## Mo<sub>2</sub>CoNi (space group P4/mmm, No. 123), neutral Co vacancy, 32-site supercell
GAM results
near-Fermi-level density of states (DOS, window half-width ≈ 0.4 eV): 0.933 states/eV per atom
spin polarization near E<sub>F</sub>: 1.41 %
total spin moment m<sub>s</sub> of the cell: 4.605 μ_B
maximum local spin moment: 1.227 μ_B

## TaPd<sub>6</sub>Bi (space group P4/mmm, No. 123)
HSE06 results
near-Fermi-level density of states (DOS, window half-width ≈ 0.4 eV): 0.436 states/eV per atom

## YRh2NiB (space group P2/m), Ga substituting for B, 1 in 6
HSE06 results
near-Fermi-level density of states (DOS, window half-width ≈ 0.4 eV): 0.086 states/eV per atom

## Ba<sub>2</sub>AuS<sub>3</sub> (space group C2/m, No. 12)
HSE06 results
near-Fermi-level density of states (DOS, window half-width ≈ 0.4 eV): 0.080 states/eV per atom